LiMgGa2Ge2 (space group P3m1); MACE-MPA-0 (machine-learned potential); elastic constant C11: 44.11 GPa; elastic constant C12: 59.15 GPa; elastic constant C13: 30.60 GPa; elastic constant C33: 60.97 GPa; elastic constant C44: 16.27 GPa